According to r2SCAN, InAuAgBa₂ in Pmmm, No. 47 (1 + 1 superlattice) has a mean nearest-neighbour (NN) distance of gold for a coordination number of 10 of 3.307 Å.